First-principles data

V<sub>2</sub>ScN<sub>2</sub>Br (space group P-6m2)
functional: r²SCAN+rVV10
ΔH<sub>f</sub>: -1.1 eV/atom

ordered Cd<sub>0.5</sub>Zn<sub>0.5</sub>S<sub>0.5</sub>Se<sub>0.5</sub> (space group P3m1)
functional: PET-MAD-S 1.6 (machine-learned potential)
ΔH<sub>f</sub>: -0.9 eV/atom

Sn<sub>2</sub>PbBaO<sub>6</sub> (space group P4/mmm)
functional: MS2
remark: doubtful: it includes the strain energy of another functional's geometry
ΔH<sub>f</sub>: -2.0 eV/atom

Al3PAsSb (space group P3m1)
functional: PET-OMAD-S (machine-learned potential)
ΔH<sub>f</sub>: -0.3 eV/atom

PdAu<sub>5</sub> (space group R32)
functional: PBE
ΔH<sub>f</sub>: 0.0 eV/atom

Fe<sub>2</sub>BiScO<sub>6</sub> (space group R3)
functional: PBE
ΔH<sub>f</sub>: -1.8 eV/atom

CoAuSn8 (space group C222)
functional: PBEsol
ΔH<sub>f</sub>: -0.1 eV/atom

LaRe3Si2 (space group P6/mmm)
functional: SevenNet-l3i5 (machine-learned potential)
remark: doubtful: it relaxed to a cell whose proportions differ from the given one's by over 8%
ΔH<sub>f</sub>: -0.2 eV/atom

Mn<sub>2</sub>SiO<sub>5</sub> (space group Cmc2<sub>1</sub>)
functional: PBE+U
ΔH<sub>f</sub>: -2.3 eV/atom

HfGeSi<sub>4</sub>N<sub>8</sub> (space group I-4)
functional: PBE
remark: doubtful
ΔH<sub>f</sub>: -0.8 eV/atom

ordered Ta<sub>1.5</sub>Nb<sub>0.5</sub>O<sub>5</sub> (space group Pmm2)
functional: PBE
ΔH<sub>f</sub>: -2.8 eV/atom

Cs2AgSbBr6 double perovskite (space group Fm-3m)
functional: LAK
remark: doubtful: it includes the strain energy of another functional's geometry
ΔH<sub>f</sub>: -1.4 eV/atom

PdPtRu<sub>3</sub>Si<sub>5</sub> (space group P4mm)
functional: optB86b-vdW
remark: doubtful: it includes the strain energy of another functional's geometry
ΔH<sub>f</sub>: -0.4 eV/atom

InGa<sub>2</sub>Sb<sub>2</sub>Bi (space group P3m1)
functional: LDA
remark: doubtful: it includes the strain energy of another functional's geometry
ΔH<sub>f</sub>: -0.1 eV/atom

CuAl (space group Pm-3m)
functional: MACE-MPA-0 (machine-learned potential)
ΔH<sub>f</sub>: -0.2 eV/atom
experiment: CuAl (C2/m): formation enthalpy = -9.8 kcal/mol (298 K)

ordered AlP<sub>0.25</sub>As<sub>0.5</sub>Sb<sub>0.25</sub> (space group Pmm2)
functional: r2SCAN
ΔH<sub>f</sub>: -0.5 eV/atom